DFT results

compound, system, functional, remark, result
Si substituting for Co at the asymmetric 61.9° grain boundary (1 -5 5)/(-7 -1 1) (Σ17) in fluorite CoSi2, "minimum-energy configuration among those tested, 1.98 antisite atoms/nm²", DFT-PBEsol, not checked against measurements; a lower structure may exist, mean segregation energy E_seg per antisite atom referenced to a substitutional site in bulk CoSi₂ (negative = favorable) -0.88 eV
S substituting for Co at the coincidence interface of Si-terminated CoSi2(111) with Ta-terminated WC-type TaN(0001), "solute occupying the most compressed Co site, one per 0.86 nm², surface cells matched 7:12, rotated by 10.9°, TaN strained -2.2% and -2.2%", DFT (r2SCAN), "not checked against measurements; an idealized interface, with no sites tried inside the TaN", ΔE_seg from a substitutional site in bulk CoSi₂ (negative = attractive) 0.65 eV
Mn substituting for Co at the coincidence interface of Si-terminated CoSi2(111) with β-Si3N4(0001), "one solute atom per 0.49 nm², matched at 4:1 surface cells, rotated by 0°, Si3N4 strained by -1.2% and -1.2%", DFT (r2SCAN), "not checked against measurements; an idealized interface, with no sites tried inside the Si3N4", min E_seg vs. substitutional solute in bulk CoSi₂ (E_seg < 0: segregation favored) -0.59 eV